Calculated properties

crystal & space group & case & functional & remark & result \\
\hline
zinc-blende GaP & F-43m & interstitial Ga, net spin 1 μB at charge +2 and 0 μB at charge +1, in a metastable form at charge +1 & DFT-HSE06 & - & offset ΔQ of the potential energy curve minima for charge states +2 and +1 0.86 amu^½ Å; ΔR$_{max}$ between charge states +2 and +1 0.04 Å \\
rearranged form of bare C54-TiSi$_{2}$(001), after adsorbing 0.6 N per nm² & - & reaction NH3(g) → N(surface) + 3/2 H2(g), periodic surface cell, 1.57 nm² in area & rev-vdW-DF2//r2SCAN+rVV10 & not checked against measurements; a rebuilt layer, which a real surface needn't reach & coverage-averaged reaction energy, 0 → this coverage -0.64 eV \\
a-InGaZnO (In:Ga:Zn = 1:4:1) & - & Ga atom (bonded to 4 O; 3.47 Å from the defect) at an O vacancy (charge +2; the missing O was bonded to 2 Ga and 1 Zn; nearest metals Ga at 1.6 Å, Ga at 2.4 Å, Zn at 2.7 Å, Ga at 3.0 Å and Ga at 3.5 Å) & DFT-r2SCAN & not checked against measurements; a learned potential made the glass; includes a lasting rearrangement of the glass; without the cell's charged background, about 0.2 eV higher per unit of positive charge; with the core hole its sign may differ & initial-state Ga 1s core-level shift (CLS) from the mean Ga binding energy in the defect-free film -0.03 eV; Ga 1s binding energy shift in the initial-state approximation, relative to the same atom without the defect -0.08 eV \\
β-Si$_{3}$N$_{4}$(0001) surface with 6.0 NH$_{2}$ groups and 6.0 NH groups per nm² & - & etch step (*N)2(*NH)SiF + HCl(g) + NH3(g) → (*N)2SiClF···*NH2 + NH3(g) (HCl adding across the Si-N back bond (to *NH), with NH3 as the proton's relay), simulation box with 1.50 nm² in-plane area & r2SCAN+rVV10 & a proton is already shared or passed in the adsorbed state; the saddle covers only a later part of the step & zero-point contribution to the activation barrier measured from the adsorbed reactant -0.10 eV \\